DFT results

Q: What does PBEsol give for a (10-12) slab of Nb4Mn6NiBe (P-3m1, no. 164) (no spin)?
A: The WF is 4.16 eV.

Q: What does r²SCAN+U give for NiPd2O5 (P-1, no. 2)?
A: The volume per atom is 10.9 Å³/atom.

Task: estimate the r²SCAN, harmonic result for LiSc2O3 (Cmcm, no. 63).
Answer: min. optical phonon freq. at Γ (DFT-r2SCAN, neg. if imag.) 196 1/cm, highest Γ-point phonon frequency without LO-TO splitting (r2SCAN) 527 1/cm, lowest r2SCAN vibrational frequency among modes that double the unit cell (negative for an imaginary mode) 113 1/cm, largest imaginary phonon frequency (r2SCAN, given as negative, 0 if none) 0 1/cm, highest phonon frequency calculated with r2SCAN 529 1/cm and average phonon frequency (r2SCAN) 350 1/cm

Task: estimate the r²SCAN result for a (112) slab of Pt3Si (I4/mcm, no. 140).
Answer: WF 5.16 eV

Task: estimate the r²SCAN result for FePdGa3 (P3m1, no. 156).
Answer: magnetic moment per atom 0.00 μB per atom

Task: estimate the r²SCAN result for a (01-12) slab of Co3MoN4 (R3m, no. 160) (remark: perhaps lowered by a distortion).
Answer: surface energy σ 1.77 J/m2

Task: estimate the r²SCAN result for CuMgO2 (I4_1/amd, no. 141).
Answer: max. atomic moment 0.66 μB, net magnetization 0.00 T and FM stabilisation energy against the most favourable competing order -7 meV per magnetic atom

Q: What does HSE06 give for Cr(NH3)4ICl2 (C2/m, no. 12)?
A: The calculated minimum vertical gap between the valence and conduction bands is 4.21 eV.

Q: What does r²SCAN give for Na2MgIn7 (P-4m2, no. 115)?
A: The formation energy is -0.16 eV/atom.

Task: estimate the diffusion Monte Carlo on cohesion (with LDA's fixed nodes, against r²SCAN) result for SiB5C (C2/m, no. 12).
Answer: ΔE_coh (DMC − DFT) -0.10 eV/atom

Task: estimate the r²SCAN result for LiCr5As6 (Pnnm).
Answer: bulk modulus 92 GPa

Q: What does HSE06 give for YF3 (Cmcm, no. 63)?
A: The calculated minimum vertical gap between the valence and conduction bands is 10.02 eV.

Task: estimate the r²SCAN+rVV10 result for Bi2NbO5 (P2_1/c, no. 14).
Answer: formation energy -1.94 eV/atom

Q: What does r²SCAN+DMFT at 600 K with a fixed double counting give for Co3Pd4 (I4/mmm, no. 139) (double counting: fixed, bands: r2scan, kelvin: 600)?
A: The magnetic-ion contribution to the states at the poorer edge of the DMFT gap (0 if there is no gap or a wide band sets it) is 0.00 %.

Q: What does r²SCAN+U give for Co2IrO4 (P-3m1, no. 164)?
A: The formation energy is -1.02 eV/atom.

Task: estimate the r²SCAN+rVV10 result for AuSbTe3 (R-3m, no. 166).
Answer: volume per atom 28.6 Å³/atom

Q: What does r²SCAN+rVV10 give for Ca5CAs2 (Pbam, no. 55)?
A: The formation energy is -0.90 eV/atom.

Task: estimate the r²SCAN result for BaSnRuO5 (R3m, no. 160).
Answer: volume per atom 12.8 Å³/atom

Task: estimate the r²SCAN result for VZnC (P4/mmm, no. 123).
Answer: volume per atom 11.4 Å³/atom

Task: estimate the r²SCAN result for Co3SnSi (P-6m2, no. 187).
Answer: max. atomic moment 1.43 μB, net magnetization 0.00 T, absolute DOS spin polarization at EF 0.00 % and FM stabilisation energy against the most favourable competing order -17 meV per magnetic atom

Task: estimate the r²SCAN result for YCoCdZn3 (R3m).
Answer: G 44 GPa and Young modulus 113 GPa

Task: estimate the r²SCAN+DMFT at 600 K with a fixed double counting result for Ti11Mn8SnH8 (C2/m, no. 12) (double counting: fixed, bands: r2scan, kelvin: 600).
Answer: magnetic-ion contribution to the states at the poorer edge of the DMFT gap (0 if there is no gap or a wide band sets it) 0.00 %

Task: estimate the r²SCAN result for CrPdGe (P-62m, no. 189).
Answer: bulk modulus 133 GPa

Task: estimate the the RPA on the volume (on r²SCAN's orbitals) result for BeB9O13(OH)3 (P1, no. 1).
Answer: volume in the random-phase approximation 7.07 Å³/atom

Task: estimate the r²SCANh result for Rh(NO2)3 (R-3, no. 148).
Answer: magnetic moment per atom 0.00 μB per atom

Task: estimate the r²SCAN+U+rVV10 result for TiIrF5 (Cmmm, no. 65).
Answer: magnetic moment per atom 0.00 μB per atom

Q: What does r²SCAN give for Nd2TiVO6 (P2/c, no. 13)?
A: The volume per atom is 12.0 Å³/atom.

Q: What does r²SCAN+rVV10 give for GeV3OS4 (C2/m)?
A: The formation energy is -1.28 eV/atom.

Task: estimate the r²SCAN+rVV10 result for TiCoZnSb2 (P2_1/m, no. 11) (remark: the magnetic order is undecided).
Answer: magnetic moment per atom 0.15 μB per atom

Task: estimate the r²SCAN result for MnZn3 (P6_3/mmc, no. 194).
Answer: bulk modulus 93 GPa

Q: What does r²SCAN give for SrCaNd2Co4 (P3m1, no. 156)?
A: The formation energy is 0.04 eV/atom.

Q: What does PBEsol+DMFT at 600 K with a fixed double counting, paramagnetic give for CoPdSi (P-62m, no. 189) (double counting: fixed, bands: pbesol, kelvin: 600)?
A: The PM-state E_gap (DMFT) is 0.0 eV, the mass enhancement m*/m from DFT+DMFT is 1.70, the DMFT-calculated electronic heat capacity coefficient per f.u. is 14.6 mJ/(mol K²), the maximum persistent local moment μ_loc (one Cartesian component, paramagnetic DMFT) is 0.49 μB and the maximum instantaneous local moment along a single axis (DMFT) is 1.40 μB.